Simulation summary

GaSiO3 [P21] by r2SCAN+rVV10, without spin-orbit coupling, over all directions -> CBM effective mass 2.64 m_0
Li2NaAsO4 [Pmn21, orthorhombic] by r2SCAN+rVV10, without spin-orbit coupling, over all directions -> CBM effective mass 0.53 m_0
CuTbTe2 [P3m1, trigonal] by r2SCAN -> CBM effective mass 0.52 m_0
CuPrS2 [P21/c, monoclinic] by r2SCAN+rVV10, without spin-orbit coupling, over all directions -> CBM effective mass 0.48 m_0